formula	symmetry	system	theory	result
monoclinic Sc2GeTe4	C2/m, no. 12	-	HSE06 + SOC	electrical conductivity per relaxation time σ/τ of the undoped material in its most conductive direction at room temperature 7.4e-06 ×10¹⁸ per Ω m s; electrical conductivity per relaxation time σ/τ of the undoped material in its most conductive direction at 600 K 0.013 ×10¹⁸ per Ω m s; electrical conductivity per relaxation time σ/τ of the undoped material in its most conductive direction at 900 K 0.20 ×10¹⁸ per Ω m s; undoped σ/τ along the second-best conducting axis at room temperature 4.9e-06 ×10¹⁸ per Ω m s; undoped σ/τ along the second-best conducting axis at 600 K 0.010 ×10¹⁸ per Ω m s; undoped σ/τ along the second-best conducting axis at 900 K 0.19 ×10¹⁸ per Ω m s
tetragonal Zr2ON2	I4/mmm, no. 139	at a temperature of 600 K	r2SCAN	phononic part of the thermal conductivity 10 W/m·K; isotopically pure κ_ph 10 W/m·K; lattice thermal conductivity of a polycrystal with 100 nm grains 6.8 W/m·K; lattice thermal diffusivity α_L 4.8 mm²/s; volumetric heat capacity at constant volume 2.14 MJ/(m³ K); heat-capacity-weighted relative anharmonic linewidth (% of phonon frequency) 4.2
hexagonal KCaCO3F	P-6m2, no. 187	valence-band holes	r2SCAN + SOC	Seebeck coefficient S at T = 600 K and doping concentration 1e+18 cm⁻³ 705 μV K⁻¹; Seebeck coefficient S at T = 600 K and doping concentration 1e+19 cm⁻³ 506 μV K⁻¹; Seebeck coefficient S at T = 600 K and doping concentration 1e+20 cm⁻³ 308 μV K⁻¹; Seebeck coefficient S at T = 600 K and doping concentration 1e+21 cm⁻³ 115 μV K⁻¹
monoclinic Cr2Cs6O7	P2_1/c, no. 14	-	r2SCAN+U and HSE06	ω_LO,max 795 cm^-1